Computed values

GGA-PBEsol run on Sr2SeTe (R3m) finished: lowest optical phonon frequency at Γ (imaginary shown as negative) = 20.61 1/cm, lattice thermal conductivity at 300 K, averaged over x, y and z = 1.461 W m-1 K-1, phonon thermal conductivity perpendicular to the c-axis at 300 K = 1.674 W m-1 K-1, c-axis lattice thermal conductivity at 300 K = 1.035 W m-1 K-1, average lattice thermal conductivity of the isotopically pure crystal at 300 K = 1.468 W m-1 K-1
GGA-PBEsol run on Ga2Al2PN3 (Pmm2) finished: lowest optical phonon frequency at Γ (imaginary shown as negative) = 114.6 1/cm